DFT results

| compound | space group | case | method | remark | surface energy [J/m2] |
|---|---|---|---|---|---|
| Ca$_4$SmO(BO$_3$)$_3$ (SmCOB) | Cm | (010) face | r²SCAN | - | 2.16 |
| ullmannite-type IrBiTe | - | (211) face | r²SCAN | may be polar | 1.12 |
| Sn$_2$GaPd$_8$ | P4/mmm | (113) face | r²SCAN | - | 1.28 |
| Y$_5$Ge$_3$ | P6$_3$/mcm | (11$\bar{2}$2) face | r²SCAN | - | 1.23 |
| AuMg$_{11}$Ba | C2/m | (001) face | r²SCAN | - | 0.71 |
| MnFeAl | P63/mmc | (10-10) surface | r²SCAN | perhaps lowered by a distortion | 2.28 |
| TiAs | P63/mmc | (20-21) surface | r²SCAN | - | 1.25 |
| CaPd2As | Pnma | (301) surface | r²SCAN | - | 0.91 |